First-principles data

At the PBEsol+D3(BJ) level, CaLiPb (space group I4/mmm) shows a density of states within about 0.2 eV of the Fermi level of 0.660 states/eV per atom.